DFT results

Crystal & System & Functional & Remark & 0/-1 trap level above the silicon valence band edge [eV] \\
\hline
interstitial H near the HfSiO₄/Si(001) interface & 0.1 Å into the Si from interface 1, the upper (001) face of Si against HfSiO4, bonded to 1 O at charge +1, bonded to 1 Si at charge -1 & TASK & one site in one model; a metastable level in HSE06; its rebonding leaves an atom further out short of a bond; its depth differs with its charge; the same calculation in HSE06 missed its lab check & 0.10 \\